First-principles data

crystal & symmetry & functional & remark & calculated bandgap energy [eV] & lab value \\
\hline
Ag$_{2}$ScF$_{6}$ & Pnnm, orthorhombic & HSE & - & 0.41 & - \\
FeInCr$_{2}$O$_{8}$ & C2/m, monoclinic & HSE & - & 1.05 & - \\
Mg$_{2}$UO$_{2}$(PO$_{4}$)$_{2}$ & C2/m, monoclinic & HSE & - & 3.84 & - \\
Ba$_{3}$P$_{2}$O$_{2}$S$_{6}$ & P$\bar{3}$m1, trigonal & GW (G₀W₀@r2SCAN) & - & 3.99 & - \\
La$_{2}$CdO$_{2}$Se$_{2}$ & P4$_{2}$/nmc, tetragonal & HSE & - & 3.03 & band gap 3.3 eV (tetragonal, approximate) \\
C$_{15}$H$_{13}$Cl$_{3}$N$_{3}$NdO & P$\bar{1}$, triclinic & r2SCAN+rVV10 & 4f levels left out & 2.87 & - \\
Sr$_{3}$Ga$_{3}$Ge$_{2}$NbO$_{14}$ & P321, trigonal & HSE & - & 5.15 & - \\
Bi3Mn2O7 & Cm & r2SCAN+U & - & 0.77 & - \\
Cu$_{2}$HgSiSe$_{4}$ & I$\bar{4}$2m, tetragonal & HSE & - & 0.93 & - \\
CaVAsO$_{6}$ & P$\bar{3}$1c, trigonal & HSE & - & 3.11 & - \\
Ac$_{3}$MoN$_{5}$ & I4/mcm, tetragonal & HSE & - & 1.51 & - \\
K$_{3}$TiF$_{8}$ & Cmcm, orthorhombic & HSE & - & 4.38 & - \\